Simulation summary

| crystal | space group | case | theory | remark | result |
|---|---|---|---|---|---|
| gaseous TaO(OH)3 | - | name: trihydroxooxotantalum | ωB97M-V//ωB97X-D3(BJ) | - | O 2p contribution to the orbital from which the electron is removed in vertical ionisation 83 %; Ta 5d contribution to the orbital from which the electron is removed in vertical ionisation 14 %; rms radius of the orbital vacated by ionization without geometry relaxation 1.2 Å |
| single-layer MoS$_2$ | - | one impact of a neutral 5 eV H atom, incident along the normal, aimed at a point 0.1 Å from the highest Mo atom, on a line that passes 1.77 Å from S at the top and 1.80 Å from S at the top, slab at 0 K, depths below the host's highest atom, negative above it | r2SCAN molecular dynamics | one trajectory, not a mean | projectile d$_{NN}$ (t = 12.3 fs) 1.46 Å; projectile d$_{NN}$ (t = 14.5 fs) 1.70 Å; projectile d$_{NN}$ (t = 16.6 fs) 1.90 Å; projectile d$_{NN}$ (t = 18.7 fs) 2.26 Å; projectile d$_{NN}$ (t = 20.8 fs) 2.71 Å; projectile d$_{NN}$ (t = 22.9 fs) 3.22 Å |
| pristine TiN(100) | - | reaction SiH3(NSi2H6) → SiH2(NSi2H6)* + H*, surface cell area 1.16 nm² | r2SCAN+rVV10 | - | transition-state Bader charge of the reacting Ti atom 1.82 e; transition-state Bader charge of the reacting Si atom 1.76 e; transition-state Bader charge of the reacting H atom -0.49 e |
| amorphous InGaZnO_x (In/Ga/Zn molar ratio 1/3/2) | - | Ga atom (bonded to 4 O; 3.27 Å from the defect) at interstitial H (charge -1; as H on metal; nearest metals Ga at 1.5 Å, Zn at 2.6 Å, Ga at 3.0 Å, Ga at 3.0 Å and Ga at 3.1 Å) | DFT (r2SCAN) | such values missed their lab check; a learned potential made the glass; usually not the lowest form at this charge | nuclear quadrupole coupling constant C_Q of ⁷¹Ga -14.7 MHz; η (EFG) 0.79 |
| InAl7N8 | Cm | As on In's site, an ordered alloy | hybrid DFT (HSE06) | a further charge may be stable | maximum stable charge state 2 e; minimum stable charge state 0.00 e |
| vanadium on W's site beside an adatom of H in free-standing monolayer 2H-WS2 | - | - | hybrid DFT (HSE06) | the same atoms are lower as another defect; such sites, shapes and spins missed their lab check | M$_{tot}$ (spin only, q = -1) 1 μ_B; minimum V–S distance for defect charge -1 2.32 Å; Bader net charge on vanadium in charge state -1 1.42 e; minimum H–S distance for defect charge -1 1.37 Å; H atom height h relative to the outer atomic plane of the sheet at charge -1 1.05 Å; Bader net charge on hydrogen in charge state -1 0.01 e |
| clean (110) facet of Mo | - | reaction Ta(NMe2)5 → Ta(NMe2)4* + NMe2* (Ta(NMe2)5 = pentakis(dimethylamido)tantalum), surface cell area 1.12 nm² | optB88-vdW//r2SCAN+rVV10 | not checked against measurements | energy change from isolated reactants to adsorbed products, surface annealed -2.87 eV |
| an interstitial O2 molecule in amorphous In-Zn oxide (In:Zn = 1:1) | - | charge -2, as a peroxide ion, with O bonded to Zn at 2.19 Å, Zn at 2.27 Å, Zn at 2.29 Å, and O bonded to In at 2.22 Å, In at 2.22 Å, In at 2.35 Å | DFT (r2SCAN) | a learned potential made the glass | length of the O-O bond 1.490 Å; wavenumber of the highest harmonic normal mode of the defect in a frozen host 828 cm⁻¹; average partial charge of that oxygen from Bader analysis -0.72 e |
| amorphous AlOF | - | reaction Al* + F* + Hacac(g) → Al(acac)* + HF(g) at a top Al atom (originally bonded to 4 F and 2 O), in a rebuilt form of the surface, 1.39 nm² cell | r2SCAN+rVV10 | not checked against measurements; one site of one small amorphous model | ΔE$_{rxn}$ for the ligand-uptake step -1.00 eV |
| AlFI$_2$ adsorbate on the Al/Co-terminated CoAl(110) facet | - | - | rev-vdW-DF2 | this method missed its lab check; an adsorbate has partly split; some starts fell apart, so it may be short-lived | adsorption energy, with more negative values meaning stronger binding -3.51 eV; energy of formation from Al(s), HF(g), HI(g) and H$_2$(g) -6.55 eV |
| decomposition of surface-bound CH$_4$ to surface-bound CH$_3$ and hydrogen adatom on Pt(111) | - | - | RPBE//rev-vdW-DF2 | not checked against measurements | reaction energy at infinite separation of the adsorbed species 0.21 eV |
| Si–H oxidation reaction of Si(OH)$_3$-H with the HO$_2$⁻ ion in aqueous solution | - | 3 extra explicit H2O, [etchant] = 1 M, multistep oxidation pathway | ωB97M-V/C-PCM//B3LYP-D4 | this method missed its lab check; the change with temperature is unreliable; probably too high, as this functional overestimates saddles with a long O-O bond | log10 of the reaction rate per bond in 1/s from the Eyring equation at 80 °C with 1 M etchant 3.6 |